First-principles data

Task: estimate the HSE06-D3(BJ)//r2SCAN+rVV10 result for the etch step CCl4(g) → CCl3 (near the surface, with no covalent bond to it) + Cl (on 2 Zr), where the CCl3 is held as a cation (CCl4 breaking its C-Cl bond) on clean m-ZrO2(001) (1.07 nm² cell) (remark: not checked against measurements; the surface is metastable, as it has a lower form).
Answer: reactant adsorption energy before reaction (negative means binding) -0.67 eV and reaction energy referenced to the separated reactants 0.11 eV

Task: estimate the HSE06-D3(BJ)//r2SCAN+rVV10 result for the etch step (*Si)2(*SiH)SnH + H2O2(g) → (*Si)(*SiH)SnH(OH) + *Si(OH) (H2O2 breaking the Sn-Si back bond; Sn in place of the reacting Si atom) on Si(100)-(2×1):H with one H per dimer atom (1.18 nm² cell) (remark: not checked against measurements).
Answer: E_ads of the reactant (negative if bound) -0.28 eV and ΔE_rxn from isolated reactants to product -3.58 eV

Task: estimate the r2SCAN+rVV10 result for the reaction O-H* + Ti(NMe2)4 → O-Ti(NMe2)3* + HNMe2 (first ligand exchange) on 2×1-reconstructed Ge(100) with OH and H sharing each dimer and no alternation of the OH side along the row (1.28 nm² cell) (remark: not checked against measurements).
Answer: reactant adsorption energy (negative if bound) -0.97 eV, energy change on going from the separated reactants to the separated products -1.40 eV, reaction energy ΔE, separated reactants → adsorbed products (before desorption) -1.58 eV and desorption energy of the gaseous product 0.18 eV

Task: estimate the HSE06-D3(BJ)//r2SCAN+rVV10 result for the reaction In-O-H* + SiMe3(NMe2) → In-O-SiMe3* + HNMe2 (next cycle's ligand exchange; following O-H* + InMe3 → O-InMe2* + CH4 and then O-InMe2* + H2O → O-InMe(OH)* + CH4 and then O-InMe(OH)* + H2O → O-In(OH)2* + CH4; the grafted In is bonded to one O and one OH of the surface) on hydroxylated α-cristobalite SiO2(101) (single silanols, 4.9 OH/nm²) (1.63 nm² cell) (remark: not checked against measurements; the starting surface has a lower form).
Answer: E_ads before reaction (negative = bound) -0.91 eV, final-state energy with the by-product desorbed, referenced to the isolated reactants -0.80 eV, reaction energy at the best site found, after byproduct desorption and relative to the separated reactants -0.96 eV, ΔE (separated reactants → adsorbed products, before desorption) -1.70 eV and desorption energy of the gas-phase product 0.90 eV